First-principles data

Within DFT (r2SCAN), rhombohedral BaMg2(AsO4)2 in R-3 is found to have an rms vibrational amplitude of oxygen in the c direction at 298 K of 0.099 Å and a 298 K rms displacement ⟨u_⊥c²⟩^(1/2) of oxygen atoms of 0.086 Å.